{"formula": "melt-quenched amorphous InGaZnO4 (quench rate 3 K/ps)", "case": "O atom (bonded to 2 In and 1 Ga at 1.80 to 2.16 Å), defect-free, quenched sample 7", "xc": "LAK on r2SCAN geometries", "remark": "such values missed their lab check; a learned potential made the glass", "quadrupole coupling C_Q of ¹⁷O [MHz]": 4.76}
{"formula": "AlCl3 adsorbed on Ru(0001), with a quarter layer of O in hcp hollows (2×2)", "case": "coverage 0.99 per nm², intact", "xc": "vdW-DF2", "remark": "not checked against measurements; counts from the monomer, though the vapour can be largely dimers", "adsorption energy (negative if bound) [eV]": -1.96}
{"formula": "alpha-quartz silica", "case": "iron substitutional on silicon (Fe_Si), net spin 3 μB at charge +1 and 4 μB at charge 0", "xc": "DD-r2SCAN", "remark": "such values missed their lab check", "relaxation energy (charge +1, from the geometry of charge 0) [eV]": 1.72, "Huang Rhys factor (charge +1, from the geometry of charge 0)": 55, "effective phonon energy (charge +1, along the +1/0 configuration coordinate) [meV]": 26, "relaxation energy (charge 0, from the geometry of charge +1) [eV]": 1.30, "Huang Rhys factor (charge 0, from the geometry of charge +1)": 39, "effective phonon energy (charge 0, along the +1/0 configuration coordinate) [meV]": 26}
{"formula": "amorphous Al2O3 surface bearing 7.2 OH groups per nm²", "case": "reaction O-[C4H12NSi]* + Mo(NtBu)2(NMe2)2 → O-Mo(NtBu)2(NMe2)* + [C4H12NSi]NMe2 (Mo(NtBu)2(NMe2)2 = bis(tert-butylimido)bis(dimethylamido)molybdenum) at a full inhibitor layer of bis(dimethylamino)dimethylsilane (bound by SiMe2(NMe2)2 + H* → SiC4H12N* + C2H7N; 1.8 per nm²), 1.11 nm² cell", "xc": "optB88-vdW//r2SCAN+rVV10", "remark": "not checked against measurements; a higher saddle may lie on the way; an unconfirmed saddle; one patch of a glass that a learned potential made; the slab has a lower form", "transition-state energy (relative to the separated reactants) [eV]": 2.39}
{"formula": "Si(100)-(2×1), with one H on each dimer atom", "case": "etch step (*Ge)(*Si)(*SiH)SiF + HF(g) + H2O(g) → (*Ge)(*SiH)SiF2 + *SiH + H2O(g) (HF breaking the Si-Si back bond, with H2O as the proton's relay; Ge in place of one of the site's Si neighbours), 1.18 nm² cell", "xc": "r2SCAN+rVV10", "zero-point correction to the co-adsorption energy of both molecules before reaction [eV]": 0.16, "zero-point correction to the reaction energy (from the separated reactants to the separated products) [eV]": 0.02}
{"formula": "adsorbed SiH3(NiPr2) on the hydroxylated (-111) surface of monoclinic HfO2, with 2.3 terminal and 2.3 bridging OH groups per nm²", "case": "coverage 0.76 per nm², intact", "xc": "RPBE-D3//r2SCAN+rVV10", "remark": "not checked against measurements", "adsorption energy (negative if bound) [eV]": -0.67}
{"formula": "Mo", "sg": "Im-3m", "case": "Ir on Mo's site at the 1/2⟨111⟩ edge dislocation, Burgers vector 1/2⟨111⟩, line along ⟨112⟩, glide plane (110), one defect per 7.7 Å of line", "xc": "PBEsol", "remark": "the same calculation in r2SCAN missed its lab check in other metals", "binding energy to the dislocation (positive if they attract) [eV]": 1.04}
{"formula": "reaction Ti(N(CH3)2)2(NH2)* → Ti(N(CH3)2)2* + NH2* on N/Ti-terminated TiN(100)", "xc": "r2SCAN+rVV10//rev-vdW-DF2", "remark": "this method puts whole depositions too far uphill", "reaction energy (each species adsorbed separately) [eV]": 0.97}